First-principles data

formula & symmetry & system & method & remark & result \\
\hline
GaBNSb & R3m & neutral Sb vacancy (VSb), simulation box of 28 atoms & rev-vdW-DF2 & doubtful: the average over energy may be far from the value at the Fermi level itself, and can even change the other way & density of states within about 0.4 eV of the Fermi energy 0.132 states/eV per atom \\
W$_3$NbS$_7$Se & P3m1 & Sb at the S position (SbS) (site 5 of 7), with 14.3% antimony & GFN1-xTB (tight binding) & doubtful: it relaxed to a cell whose proportions differ from the given one's by over 8% & density of states within about 0.4 eV of the Fermi energy 0.427 states/eV per atom \\
LiYGa$_4$ & P$\bar{6}$m2 & neutral Li vacancy (VLi), simulation box of 36 atoms & DFT-LDA & - & density of states within about 0.4 eV of the Fermi energy 0.120 states/eV per atom \\
FeNbSe$_4$ & P$\bar{6}$m2 & - & rev-vdW-DF2 & - & density of states within about 0.4 eV of the Fermi energy 0.666 states/eV per atom; spin polarisation in the vicinity of the Fermi level -12.13 %; maximum spin magnetic moment on a single atom 1.570 Bohr magnetons \\